Calculated properties

Q: What does a mean-field microkinetic model on optB88-vdW//rev-vdW-DF2 (worse than guessing on published processes) give for the thermal ALD cycle NiCl2 / purge / H2O / purge for Ni on Ni(111) (doses: 10 Pa for 2 s then 100 Pa for 10 s, with 5 s purges) (remark: this model missed its lab check; growth may be false or begin too cold, as the functionals may put it too far downhill; no growth of Ni, with solid NiO favoured)?
A: The net growth per cycle (GPC) of Ni at 300 °C is 0.011 atoms/nm².